Formula & Symmetry & Theory & Remark & Result \\
\hline
Ti3ZnB4 & P-6m2 & r2SCAN & - & formation energy -0.84 eV per atom \\
SrSe(100)/ZrSiO$_{4}$(110) interface & - & r2SCAN+rVV10 with HSE06 band edges & - & valence offset (film less substrate) 3.69 eV; conduction offset (film less substrate) 0.143 eV \\
In(101) on YAlO3(100) (orthorhombic perovskite structure) & - & r2SCAN+rVV10 & this method failed a lab check: a work of adhesion's change between two substrates & work of separation 0.750 J/m²; work of adhesion (at most twice the metal's surface energy) 0.747 J/m²; contact angle 63.6 degrees \\
KMgF$_{3}$(100)/orthorhombic BaTiO$_{3}$(100) junction & - & r2SCAN+rVV10 & - & work of separation 1.89 J/m²; shortest distance across 2.02 Å; interface dipole 1.53 eV \\
Co$_{3}$FeGe & Cmcm & r2SCAN & - & density 8.85 g/cm³; energy above competing phases 37 meV/atom; cohesive energy 4.67 eV/atom; states at Fermi level 0.52 per eV per atom \\
cubic ZnS(110)/GdTaO$_{4}$(010) junction & - & r2SCAN+rVV10 & - & work of separation 0.579 J/m²; shortest distance across 2.06 Å; interface dipole 0.600 eV \\
CaGe$_{2}$O$_{5}$(10$\bar{1}$)/Bi$_{2}$GeTe$_{4}$(0001) junction & - & r2SCAN+rVV10 & - & work of separation 0.392 J/m²; shortest distance across 2.81 Å; interface dipole -0.316 eV \\
P-6m2 NbN(10-11) on Pm-3m Ca3BiN(110) & - & r2SCAN+rVV10 & - & shortest distance across 2.01 Å; interface dipole 3.04 eV \\
PbI$_{2}$/SnS vdW heterojunction & - & r2SCAN+rVV10 & - & binding energy 12.2 meV/Å²; spacing 3.56 Å; interface dipole -0.0729 eV \\
HfSi$_{2}$(010)/AgGaS$_{2}$(103) junction & - & r2SCAN+rVV10 & this method failed a lab check: work of separation & work of separation 1.72 J/m² \\
BaSe(100)/BaS(100) junction & - & r2SCAN+rVV10 & - & work of separation 0.887 J/m²; shortest distance across 3.23 Å; interface dipole 0.408 eV \\
In0.125Ga0.875Sb/In0.125Al0.875Sb on GaSb(001) & - & HSE06 with spin–orbit coupling & - & electron barrier from the first layer into the second 0.527 eV; hole barrier from the first layer into the second 0.372 eV; calculated first layer's gap 0.453 eV; calculated second layer's gap 1.35 eV \\
ZrSeS/HfS$_{2}$ vdW heterojunction & - & r2SCAN+rVV10 with HSE06 band edges & this method failed a lab check: barrier for holes & hole barrier from the lower sheet into the upper -0.626 eV \\
TbMg(110)/TiN(100) junction, fit 2 & - & r2SCAN+rVV10 & - & work of separation 2.06 J/m²; shortest distance across 2.19 Å; contact potential 0.841 eV \\
Ta$_{3}$Al$_{2}$C(100)/NdN(100) junction & - & r2SCAN+rVV10 & this method failed a lab check: work of separation & work of separation 2.67 J/m² \\
WSe$_{2}$/Sb$_{2}$Te$_{3}$ vdW heterojunction & - & r2SCAN+rVV10 & - & binding energy 15.8 meV/Å²; spacing 3.61 Å; interface dipole -0.0283 eV \\
Ni$_{3}$Ge(111)/MoSe$_{2}$(0001) junction & - & r2SCAN+rVV10 & this method failed a lab check: work of separation & work of separation 0.918 J/m² \\
HoS(100)/Ag$_{3}$PO$_{4}$(100) junction & - & r2SCAN+rVV10 & - & shortest distance across 2.15 Å; interface dipole -2.96 eV \\
Pmmn CuTe(001) on Pnna GeAsSe(001) & - & r2SCAN+rVV10 & - & shortest distance across 3.71 Å; interface dipole -0.130 eV \\
Au$_{2}$YSi & Cmcm & r2SCAN & - & formation energy -0.71 eV per atom \\
a-Al$_{2}$O$_{3}$–Sb$_{3}$Pt interface & - & r2SCAN & a learned potential made the glass & work function of the parted electrode 4.48 eV; unrelaxed work of separation 0.207 J/m² \\
Ta$_{4}$Ba$_{3}$O$_{12}$ & Im$\bar{3}$m & r2SCAN & the crystal is unstable & energy given off on taking up solid Cu 0.44 eV per Cu atom \\
Ti$_{4}$GeN$_{3}$ & P6$_{3}$/mmc & r2SCAN & - & calculated band gap 0.00 eV \\
a-Al$_{0.8}$Sc$_{0.2}$O$_{1.29}$N$_{0.14}$ gate dielectric on GaN & - & r2SCAN with hybrid band edges & a learned potential made the glass; this method failed a lab check: barrier for electrons & electron barrier 2.17 eV \\
CdCl$_{2}$/GaGeTe vdW heterojunction & - & r2SCAN+rVV10 with HSE06 band edges & - & electron barrier from the lower sheet into the upper 0.193 eV \\
NiGe(101)/TiO$_{2}$(110) [P4$_{2}$/mnm] interface & - & r2SCAN+rVV10 with HSE06 band edges & this method failed a lab check: a barrier's change between two metals on one substrate & electron barrier 0.448 eV; hole barrier 2.93 eV \\
P63/mmc La(0001) on I-42d AgInTe2(001) & - & r2SCAN+rVV10 & this method failed a lab check: work of separation & work of separation 2.29 J/m² \\
Ge$_{3}$N$_{4}$(10$\bar{1}$0)/MoSe$_{2}$(0001) interface & - & r2SCAN+rVV10 with HSE06 band edges & - & valence offset (film less substrate) -0.0260 eV; conduction offset (film less substrate) 2.40 eV \\
a-SiO$_{2}$–MoPb interface & - & r2SCAN & a learned potential made the glass & effective work function 4.04 eV; work function of the parted electrode 4.06 eV; unrelaxed work of separation 0.052 J/m² \\
Zn(0001)/ML GaSe & - & r2SCAN+rVV10 with HSE06 band edges & this method failed a lab check: a barrier's change between two contacts, against spectra & electron barrier 0.707 eV; hole barrier 2.28 eV \\
BaZnO$_{2}$(0001)/B$_{6}$As(01$\bar{1}$2) junction & - & r2SCAN+rVV10 & - & work of separation 2.84 J/m²; shortest distance across 1.40 Å; interface dipole -2.53 eV \\
AlOCl/MoO$_{3}$ vdW heterojunction & - & HSE06 with r2SCAN's spin-orbit shift & - & calculated lower sheet's gap 3.04 eV; calculated upper sheet's gap 7.51 eV \\